First-principles data

## Se vacancy with added F near the interface of h-BN on monolayer WSe2, at a depth of 1.6 Å in single-layer WSe₂ from interface 1
r2SCAN+rVV10 results
remark: one site in one model; shallow levels aren't counted; includes a wider rearrangement of the stack
most stable charge state for E_F at the valence band maximum of monolayer WSe₂: 1 e
charge state with the lowest formation energy for E_F at the CBM of ML WSe₂: -1 e